Calculated properties

| compound | system | functional | remark | result |
|---|---|---|---|---|
| MoO2Cl2 + SiF2 → MoO2(SiClF2)Cl (insertion, gas phase) | - | r2SCAN-D4//ωB97X-D3(BJ) | the same calculation in ωB97M-V missed its lab check on activation energies; a lower saddle may exist | activation enthalpy at 298 K (from separated reactants, singlet path) -4.5 kJ/mol |
| the gas-phase protolysis CoCp2 + HCl → CoCpCl + CpH | - | ωB97M-V//ωB97X-D3(BJ) | this method missed its lab check on activation energies; a lower saddle may exist | activation enthalpy at 298 K (from separated reactants, doublet path) 101.1 kJ/mol |
| the gas-phase reaction CH2F2 → CHF + HF | - | ωB97M(2)//PBE0-D3(BJ) | the same calculation in ωB97M-V missed its lab check on main-group barriers; the saddle lies below the separated products | activation enthalpy at 298 K (one step) 328.1 kJ/mol |
| gas-phase reaction Hf(CH3)2Cp2 + Si(OH)(CH3)(OSiH3)2 → Hf(OSi(CH3)(OSiH3)2)(CH3)Cp2 + CH4 | second reactant: a molecular model of a silanol beside a methyl; surface modeled: a low-k organosilicate | PW6B95-D3(BJ)//ωB97X-D3(BJ) | not checked against measurements | activation enthalpy at 298 K (from separated reactants, singlet path) -8.0 kJ/mol |